With DFT-r2SCAN, we obtain for InN (P63mc) with Ge on 1.39% of the In sites (4.5×10²⁰ cm⁻³) (periodic array of neutral dopants, at the undoped r2SCAN lattice, no spin-orbit coupling) (remark: not checked against measurements) a Fermi energy referenced to the CBM (RBA, dopant-free host, same electron density) of 1.253 eV and a rigid-band DOS at EF of the host at the same n-type carrier concentration of 1.1e+21 per eV per cm³.
Calculations on the reconstructed clean β-Ga2O3(010) surface after adsorption of 10.2 HCl molecules per nm² (1.37 nm² supercell) with r²SCAN+rVV10 (remark: a rebuilt layer, which a real surface needn't reach; from a provisional projection) yield a bond-averaged ICOHP after modification between a lifted surface Ga bound to 3 added Cl and the O neighbours to which it is still back-bonded of -4.94 eV.
With RPBE, we obtain for Si→Ir substitution (Si in place of Ir) at the Σ3 (111)[1-10] symmetric tilt GB in CsCl-structure IrAl (one solute per 0.62 nm² of boundary area) (remark: not checked against measurements; the fracture surfaces are metastable) a solute-induced change in the work of separation per solute atom in the Rice-Wang model, solute staying where cleavage leaves it (negative = embrittling) of -1.19 eV.
With rev-vdW-DF2//r²SCAN+rVV10, we obtain for the reaction H2O(g) → O(surface) + H2(g) on O-adsorbed Au(111) (θ = 6.9 O/nm², initially adsorbate-free surface) (0.87 nm² supercell) (remark: r2SCAN+rVV10 missed its lab check; a rebuilt layer, which a real surface needn't reach) a mean reaction energy between zero coverage and this coverage of 2.26 eV.
With RPBE ΔSCF on r²SCAN+rVV10 geometries, we obtain for a Br atom (bonded to 3 Ir of the surface) of reacted TiBr4 (split into Br3Ti (on Ir and O) and Br (on Ir)) on Ir(111)-(2×2) with 0.25 ML of O in fcc sites (coverage 0.98 × 10¹⁴ cm⁻²) (remark: its lab check passed, but had no case like this; other products may be lower) a BE(Br 3d5/2) relative to the Fermi edge with single-line experimental calibration of 69.09 eV.
With r²SCAN+rVV10//rev-vdW-DF2, we obtain for the reaction Al(C2H5)3* → Al(C2H5)2* + C2H5* on Al-terminated Ni2Al3(10-11) (remark: the same calculation in rev-vdW-DF2 missed its lab check; no saddle, as the path falls straight to the products; a reactant or product has no intact minimum) a peak energy of the proposed reaction pathway with respect to the gaseous reactant of -1.59 eV.
With PBEsol on HSE06 geometries, we obtain for N on Ge's site next to Si on Ge's site in diamond-cubic Ge (Fd-3m) (at the measured lattice, charge 0, spin 1/2, about Cs symmetry, nucleus: Si with 1 N at 1.80 Å and 3 Ge at 2.42 to 2.50 Å, part of the defect, 3.8 Å from the atom with the most spin) (remark: the isotropic part lacks core polarization) a ²⁹Si isotropic hf coupling (Axx + Ayy + Azz)/3 of -6.01 MHz and a b(²⁹Si) (A∥ = a + 2b) of -1.03 MHz.
With r²SCAN+rVV10//rev-vdW-DF2, we obtain for N2O(ads) → NO(ads) + N(ads) on acetylacetonate-covered Rh(111) (1.9 ligands/nm²) (1.57 nm² cell, acac: acetylacetonate) (remark: not checked against measurements; the slab's lower magnetic state isn't used) a reaction energy at infinite separation of the adsorbed species of -2.08 eV.
Calculations on Si on Al's site next to Zr on Al's site in alpha-Al2O3 (R-3c) (charge -1, spin 1/2, about C1 symmetry, nucleus: Al with 6 O at 1.71 to 2.15 Å, 3.38 Å from the atom with the most spin) with DD-PBE0 on HSE06 geometries (remark: this charge is never the stable one) yield an aluminum-27 nuclear quadrupole coupling eQV_zz/h of -12.3 MHz and a net spin within the atom's Voronoi cell of 0.004 electrons.
Calculations on gaseous Zr(vinyl)(OMe)3 (name: trimethoxo(vinyl)zirconium) with binary-encounter-Bethe (BEB) theory on G0W0 levels//ωB97X-D3(BJ) (remark: not checked against measurements) yield a maximum total electron ionization cross section σ_max of 25.2 Å² and an E(σ_max) for electron-impact ionization of 78 eV.
With DFT-r2SCAN, we obtain for interstitial N at the RuAl(110)/O-terminated α-quartz SiO2(0001) interface (Γ = 1/1.26 atoms/nm², 10:6 interface supercell, twisted by 0°, SiO2 lattice strained 1.1% and -1%) (remark: this method missed its lab check; an idealized interface, with no sites tried inside the SiO2; the partner has distorted; may not be fully relaxed; the host has moments that may be an artifact; the interface was relaxed in a higher electronic state; the conductor would break within itself first; the fracture surfaces are metastable; the bare oxygen-rich face may have a lower form) a Rice-Wang change in work of separation per solute atom, solute on the RuAl fracture surface (negative if embrittling) of 0.03 eV and a shift in the work of separation per unit interface area due to segregation, for cleavage leaving the solute on RuAl of 0.00 J m-2.
With harmonic transition-state theory on r²SCAN+rVV10//rev-vdW-DF2, we obtain for the reaction Ni(iPr-amd)2* → Ni(CH3CH(CH2)NC(CH3)NCH(CH3)CH3)(iPr-amd)* + H* on Al/Ni-terminated NiAl(110) precovered with 0.6 iPr-amd per nm² (1.64 nm² cell, iPr-amd: N,N'-diisopropylacetamidinate) (remark: the same calculation in rev-vdW-DF2 missed its lab check on clean surfaces' barriers; any barrier to entering the layer is left out; may be too fast, as any rise to the separated fragments isn't counted) a base-10 logarithm of the reaction probability per incident gas molecule at 300 °C, if not blocked by the layer of 0.0.
Calculations on Al on C's site next to B on C's site in C (Fd-3m) (charge +1, spin 1/2, about Cs symmetry, nucleus: B with 3 C at 1.53 Å and 1 Al at 1.92 Å, part of the defect, 3.13 Å from the atom with the most spin) with DFT-HSE06 (remark: probably depends on the cell's size) yield a nuclear quadrupole coupling constant of ¹¹B of 4.42 MHz, a ηQ of 0.04, a net spin within the atom's Voronoi cell of 0.004 electrons, a l = 0 projected spin population in the atom's PAW sphere of -0.001 electrons and a p contribution to the site's PAW-sphere spin magnetisation of 0.005 electrons.
With binary-encounter-Bethe (BEB) theory on Hartree-Fock orbitals with an ωB97M-V threshold, we obtain for gaseous MnEt(CO)5 (name: pentacarbonyl(ethyl)manganese) (remark: not checked against measurements; its ionization threshold is unsure) a maximum total electron ionization cross section σ_max of 21.5 Å² and an E(σ_max) for electron-impact ionization of 94 eV.
Calculations on In on W's site in WC (P-6m2) (rich limits set by the pure elements or spontaneous vacancies, ignoring other compounds) with PBEsol on r²SCAN geometries (remark: not checked against measurements) yield a solution energy of In under W-rich conditions, relative to bulk In of 5.95 eV and a solution energy of In under C-rich conditions, relative to bulk In of 5.46 eV.
Calculations on the etch step (*Si)2(*SiH)Si• + CF4(g) → (*Si)2(*SiH)SiF + CF3(g) (the dangling bond taking F from CF4) on Si(100)-2×1 with the dangling bond of every dimer atom saturated by one H (cell area 1.18 nm²) with transition-state theory on HSE06-D3(BJ)//r²SCAN+rVV10 with a ωB97M-V cluster correction (remark: r2SCAN+rVV10 missed its lab check on barriers; semilocal DFT tends to lower or remove radicals' barriers) yield a log10 of the reaction rate per free site in s⁻¹ from the gas phase at 1 Torr and 25 °C of -22.5, a log10 of the reaction rate per free site in s⁻¹ from the gas phase at 1 Torr and 250 °C of -11.3, a log10 of the reaction rate per free site in s⁻¹ from the gas phase at 1 Torr and 600 °C of -5.1, a log10 k (k in s⁻¹, reaction from the adsorbed state, 25 °C) of -14.5 and a log10 k (k in s⁻¹, reaction from the adsorbed state, 250 °C) of -2.7.
Calculations on the reaction Cu(P(CH3)3)Cp(g) + 5/18 Al(C2H5)3(g) → Cu(s) + 5/18 Al(C2H5)2Cp(g) + 5/6 CpH(g) + P(CH3)3(g) with rev-vdW-DF2 (remark: this method missed its lab check, putting depositions too far uphill) yield an electronic contribution to the reaction energy of -0.18 eV, a Gibbs free energy change at 200 °C for gaseous reactants and products each at 1 bar of -0.72 eV, a Gibbs free energy change at 300 °C for gaseous reactants and products each at 1 bar of -0.81 eV and a Gibbs free energy change at 400 °C for gaseous reactants and products each at 1 bar of -0.91 eV.
Calculations on a free-standing 1.24 nm thick (010) film of TiSi2 (Fddd) (with a the shortest axis and c the longest, 18 atomic layers, both faces Si-terminated and cut 0.72 Å above the next Ti layer, with 4.9 F atoms/nm² adsorbed in an ordered layer on the top face, 300 K, current along [10-1]) with DFT-r2SCAN (remark: not checked against measurements) yield a Sharvin conductance per unit width with EF shifted by -0.2 eV of 6.04 G₀/nm, a Sharvin conductance per unit width with EF shifted by -0.1 eV of 5.90 G₀/nm, a Sharvin conductance per unit width with EF shifted by +0.1 eV of 5.17 G₀/nm and a Sharvin conductance per unit width with EF shifted by +0.2 eV of 4.74 G₀/nm.
Calculations on the reaction Si3H8* → SiH3SiH2SiH2* + H* on Si-terminated Mo3Si(110) precovered with 8.9 Si per nm² (1.35 nm² cell) with harmonic transition-state theory on RPBE//rev-vdW-DF2 (remark: the reactant is unbound in this method, so this means little) yield a log10(kf/s⁻¹) at 200 °C of 3.0, a log10(kf/s⁻¹) at 300 °C of 4.3 and a log10(kf/s⁻¹) at 400 °C of 5.3.
Calculations on a C atom (bonded to O and 2 C, and to O of the surface) of intact adsorbed acetylacetone (enol) on clean h-La2O3(0001) surface (coverage 0.83 × 10¹⁴ cm⁻²) with r²SCAN on r²SCAN+rVV10 geometries (remark: at best metastable, as a reacted form is lower; a little less sure, as it converged slowly) yield a net Bader charge of the core-ionized carbon atom, core-hole charge included of -0.11 e and a screening electrons gained by the adsorbate with the core hole (Bader count, which overstates charge transfer) of 0.61.
Calculations on Zn/Ti co-substituted GaN in the layered hexagonal phase, kept flat, with cation-site fractions of 16.7% and 16.7%, respectively (in-plane lattice fixed to that of wurtzite (0001) at 0% biaxial strain, one Ga32Zn8Ti8N48 special quasirandom structure) with r²SCAN+rVV10 (remark: not checked against measurements) yield a cell length a of 3.209 Å and a c of 4.910 Å.
With r²SCAN+rVV10, we obtain for an O atom (in C4H13N2O3Si; bonded to 2 O) of the adsorbed product of the step O-SiH(NMe2)2* + O3 → O-SiH(NMe2)(NMeCH2-OOOH)* (earlier: SiH(NMe2)3 binds at O-H and loses NMe2 as HNMe2) on α-cristobalite SiO2(101) with 4.9 single silanols per nm² (coverage 0.61 per nm²) (remark: the product may have lower forms) a minimum bond distance r_min(O–O) of 1.43 Å, an O-O bond length (max) of 1.45 Å and a perpendicular height above the outermost heavy atom of the adsorbate-free substrate of 2.1 Å.
With optB88-vdW//rev-vdW-DF2, we obtain for W(C2H4)Br* → WBr* + C2H4* on W(110) (remark: the same calculation in rev-vdW-DF2 missed its lab check) an Ea from the adsorbed reactant of 1.49 eV.
Calculations on gaseous GaMe2(AsH3) (name: (arsine)dimethylgallium) with G0W0@ωB97X-D3(BJ)//ωB97X-D3(BJ) (remark: not checked against measurements) yield an electron binding energy of occupied level 13, numbered downward from the highest with degenerate levels taken together of 21.5 eV and an electron binding energy of occupied level 14, numbered downward from the highest with degenerate levels taken together of 24.8 eV.
Calculations on the product complex of the gas-phase ligand exchange MoH2Cl2 + AlH3 → MoH3Cl + AlH2Cl (triplet) with r²SCAN-D4//ωB97X-D3(BJ) (remark: not checked against measurements) yield an enthalpy at 298 K with respect to the infinitely separated reactants of -179.7 kJ mol⁻¹.
With PBEsol on HSE06 geometries, we obtain for Ta at an interstitial site (Ta(i)) in 4H-carborundum (4H polytype, charge +2, spin 1/2, about Cs symmetry, nucleus: Si with 3 C at 1.76 to 1.92 Å and 1 Ta at 2.26 Å, 2.26 Å from the atom with the most spin) (remark: the isotropic part lacks core polarization) a ²⁹Si isotropic hf coupling (Axx + Ayy + Azz)/3 of 4.39 MHz and a b(²⁹Si) (A∥ = a + 2b) of 1.69 MHz.
Calculations on one impact of a neutral 25 eV Ar atom on fluorinated m-HfO2(-111) holding 18.3 F/nm², after 4.6/nm² exchanges of O for 2 F (normally incident, aim offset 0.1 Å from the highest Hf atom, line passing F (1.2 Å above the top) at 1.35 Å and F (1.0 Å above the top) at 1.67 Å, slab 0 K, depth origin at the host's highest atom, increasing downward, negative above) with r²SCAN molecular dynamics (remark: one trajectory, not a mean) yield a projectile depth after 1.2 fs of -4.41 Å, a projectile depth after 7.1 fs of -3.76 Å, a projectile depth after 13 fs of -3.12 Å, a projectile depth after 19 fs of -2.49 Å, a projectile depth after 26.8 fs of -1.82 Å and a projectile depth after 31.4 fs of -1.62 Å.
With r²SCAN+rVV10, we obtain for one H2O molecule in a-Nb2O5 (lowest-energy interstitial site of one cell, centre 2.54 Å from the nearest pristine host atom, shortest contact with the host H···O 1.55 Å) (remark: not checked against measurements; a learned potential made the glass; for the intact gas, which may also react with the glass) a solution energy (relative to the free gas, negative if bound) of -1.51 eV and a zero-point correction to the dissolution energy of 0.10 eV.
Calculations on an In atom (bonded to 5 O; to 6 O without the defect; 2.42 Å from the defect) at an O vacancy (charge +2; the missing O was bonded to 3 In and 1 Zn; nearest metals In at 2.2 Å, In at 2.4 Å, In at 2.4 Å, Zn at 2.9 Å and Ga at 3.5 Å) in amorphous In-Ga-Zn oxide (In:Ga:Zn = 2:1:1) with DFT-r2SCAN (remark: such values missed their lab check, which had only other elements; a learned potential made the glass; includes a lasting rearrangement of the glass) yield a quadrupole coupling constant C_Q of ¹¹⁵In of 276 MHz and an asymmetry parameter η of the electric field gradient tensor of 0.34.
With DFT-HSE06, we obtain for Al on Si's site next to Al on Si's site in Si2N2O (Cmc21) (charge +1, spin 3/2, about C1 symmetry, nucleus: Al with 1 O at 1.67 Å and 3 N at 1.79 to 1.89 Å, part of the defect, 1.88 Å from the atom with the most spin) (remark: the isotropic part lacks core polarization) a ²⁷Al isotropic hyperfine coupling constant of -15.8 MHz and a b(²⁷Al) = (A∥ − A_iso)/2 of 0.37 MHz.
Calculations on the reaction H* + H* → H2(g) (recombinative desorption) at two top atoms that face each other across a trough (Al-H and N-H) on otherwise clean (10-10)-oriented AlN surface (1.23 nm² supercell) with transition-state theory on RPBE//r²SCAN+rVV10 (remark: r2SCAN+rVV10 missed its lab check on barriers) yield a log k (base 10, s⁻¹), 1100 °C of 9.1, a log k (base 10, s⁻¹), 1350 °C of 9.7 and a log k (base 10, s⁻¹), 1600 °C of 10.2.
Calculations on a vacancy on P's site in zinc-blende InP (F-43m) (charge +1) with PBEsol (partly with r²SCAN force constants) + T-matrix (remark: not checked against measurements; the defect's scattering is probably a little low; a charged defect's resonance can depend on the cell's size; a lower structure may have been missed; this charge state may not be the stable one; rough, as an atom is too loosely held to be harmonic) yield a lowest resonance frequency of phonon scattering from scattering phase shifts, sharp and broad resonances alike of 0.85 THz.